Calculated properties

Formula  Symmetry  System  Theory  Result
orthorhombic ScNiNO  Pmmm  neutral vacancy on the N sublattice, supercell size: 32 atoms  vdW-DF2  near-Fermi-level density of states (DOS, window half-width ≈ 0.4 eV) 0.310 states/eV per atom; M_tot per cell 0.002 μ_B; largest single-site spin moment (m_max) 1.063 μ_B
tetragonal TaPd  P4/nmm  W-for-Pd substitution, with 25% tungsten  hybrid DFT (HSE06)  near-Fermi-level density of states (DOS, window half-width ≈ 0.4 eV) 0.484 states/eV per atom
HfTi4N  P-1  V substituting for Ti (14-fold site), 1 in 24  hybrid DFT (HSE06)  near-Fermi-level density of states (DOS, window half-width ≈ 0.4 eV) 0.508 states/eV per atom
rhombohedral Sc4AgCu2Zn  R-3m  neutral vacancy on the Ag sublattice, supercell size: 32 atoms  hybrid DFT (HSE06)  near-Fermi-level density of states (DOS, window half-width ≈ 0.4 eV) 0.575 states/eV per atom
Nb2SC MAX phase  P63/mmc  -  rSCAN  near-Fermi-level density of states (DOS, window half-width ≈ 0.4 eV) 0.430 states/eV per atom
orthorhombic Hf2Ir5Pt  Pbam  neutral vacancy on the Ir sublattice (site 3 of 3), supercell size: 32 atoms  DFT (r2SCAN)  near-Fermi-level density of states (DOS, window half-width ≈ 0.4 eV) 0.621 states/eV per atom
monoclinic MoAl4  Cm  Cd-for-Mo substitution (10-fold site), on 1 of 6 sublattice sites  hybrid DFT (HSE06)  near-Fermi-level density of states (DOS, window half-width ≈ 0.4 eV) 0.217 states/eV per atom
PtAgCu6  P4/mmm  Au substituting for Ag, 1 in 4  DFT (r2SCAN)  near-Fermi-level density of states (DOS, window half-width ≈ 0.4 eV) 0.266 states/eV per atom